Simulation summary

Q: What does LAK on r2SCAN geometries give for an O atom (bonded to 1 In, 1 Ga and 1 Zn at 1.82 to 2.05 Å) in InGaZnO₄ in a low-density amorphous state at 5.53 g/cm³ (quenched structure 4, no defects) (remark: such values missed their lab check; a learned potential made the glass)?
A: The quadrupole coupling C_Q of ¹⁷O is 3.63 MHz.